Calculated properties

* ordered In₀.₇₅Al₀.₂₅As (space group No. 215), zirconium replacing aluminum, ordered alloy: r²SCAN+rVV10 Bader charge on Zr for defect charge state q = +1 1.81 e
* β-ZrF4(-111), top Zr atom (originally bonded to 6 F) carrying 3 hfac (the surface has 3 F fewer), 1.80 nm² cell: r²SCAN+rVV10 (remark: a state may be metastable) Bader partial charge on the zirconium atom 2.82 e, summed ligand Bader charge -2.00 e, Δz of the Zr atom (positive outward) 1.29 Å, bond length from the Zr atom to its nearest bonded surface atom 2.10 Å, residual coordination number of the Zr atom to the surface 3
* m-ZrO₂(1̄11) fluorinated to 18.0 F per nm², top Zr atom (originally bonded to already come out onto the surface, 6.4 Å from its site, and has 6 F) carrying 1 NH3, rebuilt surface geometry, in-plane cell area 1.33 nm²: r²SCAN+rVV10 (remark: includes a rearrangement of the surface; the surface has many rebuilt forms, and lower ones may exist; the surface is metastable, as it has a lower form) Bader partial charge on the zirconium atom 2.79 e, summed ligand Bader charge 0.15 e, Δz of the Zr atom (positive outward) -1.43 Å, bond length from the Zr atom to its nearest bonded surface atom 2.06 Å, residual coordination number of the Zr atom to the surface 5
* (100) face of β-ZrF₄, top Zr atom (originally bonded to 6 F) carrying 1 CH3 (the surface has 1 F fewer), cell area 1.54 nm²: r²SCAN+rVV10 Bader partial charge on the zirconium atom 2.72 e, summed ligand Bader charge -0.44 e, Δz of the Zr atom (positive outward) -0.01 Å, bond length from the Zr atom to its nearest bonded surface atom 2.03 Å, residual coordination number of the Zr atom to the surface 5
* rutile TiO₂ (space group No. 136), zirconium replacing titanium: DFT-r2SCAN Bader charge on Zr for defect charge state q = 0 2.70 e
* bare monoclinic ZrO2(-111), top Zr atom (originally bonded to 6 O) carrying 1 OiPr (the surface has 1 H on its O atoms), 1.33 nm² cell: r²SCAN+rVV10 Bader partial charge on the zirconium atom 2.69 e, summed ligand Bader charge -0.70 e, Δz of the Zr atom (positive outward) 0.00 Å, bond length from the Zr atom to its nearest bonded surface atom 2.04 Å, residual coordination number of the Zr atom to the surface 6
* α-SnO (space group P4/nmm), Zr on Sn's site: r²SCAN+rVV10 Bader charge on Zr for defect charge state q = +1 2.11 e
* Zr substitutional at the W site of freestanding single-layer 2H-WSe₂: DFT-HSE06 (remark: such sites, shapes and spins missed their lab check) Bader charge of Zr for the defect in charge state -1 1.78 e, net spin magnetic moment (q = -2) 0.0 μB, minimum Zr–Se distance for defect charge -2 2.63 Å, Bader charge of Zr for the defect in charge state -2 1.76 e
* Zr on Mo's site beside a vacancy of Se in free-standing monolayer 2H-MoSe2: DFT-HSE06 (remark: such sites, shapes and spins missed their lab check) Bader charge of Zr for the defect in charge state -1 1.74 e, net spin magnetic moment (q = -2) 0.0 μB, minimum Zr–Se distance for defect charge -2 2.62 Å, Bader charge of Zr for the defect in charge state -2 1.72 e
* ordered Sc₀.₁₂₅Al₀.₈₇₅N (space group No. 8), zirconium replacing scandium, ordered alloy: DFT-r2SCAN Bader charge on Zr for defect charge state q = +1 2.30 e